DFT results

compound; system; method; remark; result
a-SiO₂ (4.1 OH/nm²); "reaction [C6H4N3]* + HfCp(NMe2)3 → NMe2* + [C6H4N3]Hf(C5H5)(NMe2)2 (HfCp(NMe2)3 = (cyclopentadienyl)tris(dimethylamido)hafnium) at a full inhibitor layer of benzotriazole (bound by benzotriazole + OH* → C6H4N3* + H2O; 2.1 per nm²), cell footprint 1.45 nm²"; HSE06-D3(BJ)//r2SCAN+rVV10; "not checked against measurements; one patch of a glass that a learned potential made; the separated products may be too high; the slab has a lower form"; energy of the separated products relative to the separated reactants -0.45 eV
Ir(CH₂CHCHCH₂)(a) → Ir(CH₂CHCCH₂)(a) + H(a) on the Ir(211) facet; -; optB88-vdW//rev-vdW-DF2; this method puts whole depositions too far uphill; reaction energy E_rxn, non-interacting separate adsorbates 0.20 eV
the reaction Al(Me-amd)(CH3)2* → Al(Me-amd)(CH3)* + CH3* on Al/Co-terminated CoAl(110); Me-amd: N,N'-dimethylacetamidinate; optB88-vdW//rev-vdW-DF2; "this method puts whole depositions too far uphill; a bond is so stretched that an adsorbate may be little more than its pieces"; reaction energy E_rxn, non-interacting separate adsorbates -0.35 eV
borophosphosilicate glass with three B and two P to 14 Si (modelled as Si28B6P4O75); reaction B-O + H2 → B-H + H-O of one molecule with one B-O bond, at one 1.37 Å bond picked as typical, with the attacked B bonded to 3 O, and the leaving O to 1 B and 1 Si at an angle of 138° to the bond; rev-vdW-DF2 on r2SCAN+rVV10 geometries; "the same calculation in r2SCAN+rVV10 missed its lab check on reaction energies; the glass is a bond-switching model"; reaction energy ΔE referenced to the isolated molecule and the bare glass, negative if favorable 0.95 eV